Crystal, Symmetry, System, Theory, Remark, Result
rock-salt CsBr, Fm-3m, -3% biaxial strain in the (001) plane, MACE-MPA-0 (machine-learned potential), -, E_strain 8.276 meV per atom; average in-plane stress (tensile positive) -1.001 GPa
Ge2Si2C, "R3m, no. 160", "under biaxial strain of -3% in the (0001) plane, other dimensions fixed", DFT (PBEsol), doubtful, E_strain 20.85 meV per atom
rutile IrO2, -, "+2% strain along [001], no Poisson relaxation", PET-OMAD-S (machine-learned potential), -, E_strain 8.155 meV per atom; uniaxial normal stress (compression negative) 12.04 GPa
intermetallic RuNiAl2, "P4/mmm, no. 123", +1.2% axial strain in the [001] direction, LAK, doubtful: it includes the strain energy of another functional's geometry, E_strain -1.928 meV per atom
In2Ga2P3Sb, "Amm2, no. 38", -2.4% axial strain in the [100] direction, PBE+D4, -, E_strain 4.377 meV per atom; uniaxial normal stress (compression negative) -2.333 GPa
CdHgZn2S4 (cadmium mercury zinc sulfide), "P3m1, no. 156", biaxially strained by +2.4% in the (0001) plane, Stillinger-Weber (force field), -, E_strain 11.38 meV per atom; average in-plane stress (tensile positive) 3.336 GPa
BaSrTi2O6 (barium strontium titanium oxide), "P4/mmm, no. 123", -1% axial strain in the [001] direction, DFT (PBEsol), -, E_strain 1.133 meV per atom; uniaxial normal stress (compression negative) -2.910 GPa
intermetallic Ni2Al5, "R-3m, no. 166", biaxially strained by -0.8% in the (0001) plane, PET-OMat-S (machine-learned potential), -, E_strain 1.249 meV per atom; average in-plane stress (tensile positive) -1.753 GPa
Cu3Au-type Ni3Mn, -, biaxially strained by +1% in the (111) plane, MACE-MPA-0 (machine-learned potential), -, E_strain 2.762 meV per atom; average in-plane stress (tensile positive) 3.783 GPa
InGa3P4, R3m, "+3% biaxial strain in the (0001) plane, other dimensions held", PET-OMAD-S (machine-learned potential), -, E_strain 20.00 meV per atom; average in-plane stress (tensile positive) 4.705 GPa
HgZn2Sn3P6 (mercury zinc tin phosphide), "P-4m2, no. 115", biaxially strained by +1.5% in the (001) plane, PET-OMat-S (machine-learned potential), -, E_strain 2.984 meV per atom; average in-plane stress (tensile positive) 1.301 GPa
In4PAs2Sb, "R3m, no. 160", biaxially strained by +3% in the (0001) plane, DFT (PBEsol), -, E_strain 16.56 meV per atom; average in-plane stress (tensile positive) 2.897 GPa
AuSn8Sb (gold tin antimonide), "C222, no. 21", "under biaxial strain of +4.5% in the (100) plane, other dimensions fixed", PET-OMAD-S (machine-learned potential), -, E_strain 33.21 meV per atom; average in-plane stress (tensile positive) 3.854 GPa
SnPtS4 (tin platinum sulfide), "C2/m, no. 12", -1.5% axial strain in the [001] direction, PBE+D3(BJ), -, E_strain 1.996 meV per atom; uniaxial normal stress (compression negative) -2.007 GPa
CdZnSeTe, "Pmm2, no. 25", biaxially strained by +2% in the (001) plane, DFT-LDA, -, E_strain 3.665 meV per atom; average in-plane stress (tensile positive) 1.123 GPa
SnGe4SeTe4, "Cm, no. 8", biaxially strained by +2% in the (010) plane, PET-OMAD-S (machine-learned potential), -, E_strain 4.645 meV per atom; average in-plane stress (tensile positive) 1.360 GPa
GaAl4P5 (gallium aluminum phosphide), "Cm, no. 8", biaxially strained by -2% in the (001) plane, GFN1-xTB (tight binding), -, E_strain 6.921 meV per atom; average in-plane stress (tensile positive) -2.616 GPa
GeSi2, "C2/m, no. 12", "under biaxial strain of -4.5% in the (001) plane, other dimensions fixed", DFT (PBEsol), doubtful, E_strain 65.34 meV per atom
Si2GeO6, "C222, no. 21", "under biaxial strain of +3% in the (001) plane, other dimensions fixed", rigid-ion Morse (force field), -, E_strain 21.60 meV per atom; average in-plane stress (tensile positive) 7.378 GPa
Ag5FCl4, "I4/mmm, no. 139", biaxially strained by +2% in the (100) plane, DFT (PBEsol), -, E_strain 2.352 meV per atom; average in-plane stress (tensile positive) 0.963 GPa
ZB GaAs, -, biaxially strained by -0.75% in the (110) plane, DFT-LDA, -, E_strain 1.280 meV per atom; average in-plane stress (tensile positive) -1.233 GPa
IrPt3, P4/mmm, +3.6% shear strain between [100] and [001], PET-OMat-S (machine-learned potential), -, E_strain 6.242 meV per atom; shearing stress (τ) 3.610 GPa
Ge3Si, "P-4m2, no. 115", biaxially strained by -1% in the (100) plane, PET-MAD-S 1.6 (machine-learned potential), -, E_strain 2.120 meV per atom; average in-plane stress (tensile positive) -1.523 GPa
Al4Se3S, "P3m1, no. 156", biaxially strained by +1.5% in the (0001) plane, MACE-MPA-0+D3(BJ) (machine-learned potential), -, E_strain 3.746 meV per atom; average in-plane stress (tensile positive) 1.593 GPa
InGa5N6 (indium gallium nitride), "Cm, no. 8", biaxially strained by +1.5% in the (001) plane, GFN1-xTB (tight binding), -, E_strain 3.043 meV per atom; average in-plane stress (tensile positive) 2.324 GPa
CuCoTiO4 (copper cobalt titanium oxide), "Imma, no. 74", "under biaxial strain of -1.5% in the (001) plane, other dimensions fixed", PET-OMAD-S (machine-learned potential), -, E_strain 6.311 meV per atom; average in-plane stress (tensile positive) -7.158 GPa
TiAl3O6 (titanium aluminum oxide), "R3, no. 146", "under biaxial strain of +2.25% in the (0001) plane, other dimensions fixed", MACE-MPA-0 (machine-learned potential), -, E_strain 15.73 meV per atom; average in-plane stress (tensile positive) 11.61 GPa
B1 ScN, -, "-3.6% strain along [110], no Poisson relaxation", PET-OMat-S (machine-learned potential), -, E_strain 20.28 meV per atom; uniaxial normal stress (compression negative) -16.21 GPa
Bi2VAsO8, "I-4, no. 82", biaxially strained by +1.6% in the (110) plane, PET-OMat-S (machine-learned potential), -, E_strain 3.972 meV per atom; average in-plane stress (tensile positive) 2.981 GPa
HfSeTe, -, "sheet, +1.5% biaxial strain in its plane", RPBE, -, E_strain 3.237 meV per atom; mean in-plane 2D stress (positive = tensile) 0.883 N/m
BiFeO3 (bismuth iron oxide), "R3c, no. 161", biaxially strained by -0.5% in the (0001) plane, PET-OMat-S (machine-learned potential), not the ground state, E_strain 0.584 meV per atom; average in-plane stress (tensile positive) -1.457 GPa
BaSrHfSnO6, F-43m, +1.5% uniaxial strain along [110], PET-OMat-S (machine-learned potential), -, E_strain 2.219 meV per atom; uniaxial normal stress (compression negative) 3.268 GPa